First-principles data

CS2 (space group P42/mnm), at 2 GPa by r2SCAN+rVV10 => average volume per atom 22.0 A^3/atom
Pb4BaS5 (space group Immm) by DFT (r2SCAN) => conduction-band effective mass 0.35 mₑ
Ag2Ni8Fe (space group C2/m) by DFT (r2SCAN) => net spin moment 0.74 μB per atom
VTiHf2O8 (space group Pmm2) by DFT (r2SCAN) => average volume per atom 12.5 A^3/atom
CsErTe2 (space group R-3m) by DFT (PBEsol) => average volume per atom 38.0 A^3/atom
CuPd5P (space group P4/mmm) by DFT (r2SCAN) => calculated band gap 0.00 eV
TiSeS4 (space group P2/m), on the lattice of ZrSeS4 by rev-vdW-DF2 => bulk modulus 22 GPa
NbLaCa2O6 (space group P21/c), +0.5% uniaxial strain along [001] by DFT (PBEsol) => average volume per atom 13.8 A^3/atom
V4CrCo3 (space group P4/mmm) by DFT (PBEsol) => net spin moment 0.57 μB per atom
CdAsI (space group P21/m), -1.5% biaxial strain in the (001) plane by DFT-LDA => average volume per atom 30.6 A^3/atom
InK4BrCl4 (space group Cm), +2.4% biaxial strain in the (001) plane, other dimensions held by hybrid DFT (HSE06) => calculated band gap 4.13 eV
SnGa2Co2 (space group P-3m1) by DFT (PBEsol) => electronic density of states near the Fermi level (within about 0.2 eV) 0.721 states/eV per atom, G_Hill 61.96 GPa, polycrystalline Young's modulus (Hill) 162.7 GPa, single-crystal elastic constant C11 231.4 GPa, single-crystal elastic constant C12 107.8 GPa, single-crystal elastic constant C13 83.78 GPa
B2PAs (space group I-42d), +1.6% uniaxial strain along [001], other dimensions held by TASK => calculated band gap 1.46 eV
Ag5Ti (space group Cmmm), on the lattice of MnAg5 by hybrid DFT (HSE06) => net spin moment 0.29 μB per atom
Sn2AgSb (space group R-3m), -1.5% biaxial strain in the (0001) plane, other dimensions held by DFT (PBEsol) => electronic density of states near the Fermi level (within about 0.2 eV) 0.416 states/eV per atom, mean Fermi speed 9.729 10⁵ m/s, energy difference ΔE with respect to the unstrained lattice 4.897 meV atom⁻¹, half-trace of the in-plane stress tensor (compression negative) -2.097 GPa
FePt4PdP (space group P4/mmm) by SevenNet-0 (machine-learned potential) => ΔHf -0.26 eV per atom
TiCaN2 (space group Pmmn) by DFT-LDA => calculated band gap 0.65 eV
Al3AgP2Se2 (space group P-4m2) by r2SCAN+D4 => conduction-band effective mass 0.40 mₑ
C12H16Cl2AuN4O2 (space group P-1), at 8 GPa by HSE06+D3(BJ) => calculated band gap 0.00 eV
MoZr2Ge2 (space group P4/mbm), on the lattice of Ti2MoGe2 by r2SCAN+D3(BJ)-ATM => electronic density of states near the Fermi level (within about 0.2 eV) 0.254 states/eV per atom
Y2SnTe4 (space group Cm), at 1 GPa by GLLB-SC => conduction-band effective mass 0.37 mₑ
LiGaSnSe4 (space group Aem2) by vdW-DF-cx (remark: doubtful: it includes the strain energy of another functional's geometry) => ΔHf -0.58 eV per atom
CaSeO3 (space group P21/c), +0.75% biaxial strain in the (010) plane by DFT (r2SCAN) => unit-cell edge length a 6.449 Å, lattice parameter b 6.787 Å, cell parameter along the c axis 8.253 Å, mass density 3.853 g/cc, nearest-neighbor distance averaged over all atoms 1.839 Å, minimum first-shell coordination distance d_min of O 1.700 Å
U2RuC2 (space group I4/mmm) by MGGAC => net spin moment 0.44 μB per atom